Computed values

PF$_3$* on Rh(100) (1.16 nm² cell) was studied in r²SCAN+rVV10//rev-vdW-DF2, where its mean adsorption energy per adsorbate (negative if bound) (6.0 per nm²) equals -2.01 eV and its mean adsorption energy per adsorbate (negative if bound) (6.9 per nm²) equals -1.75 eV.